Crystal	Method	Gate bias (VG) [V]	Capacitance-equivalent thickness t_CET [nm]
H|Ge4|H with 4.5×10¹² holes per cm²	VASP (PBE, rigid bands)	-0.0317	1.88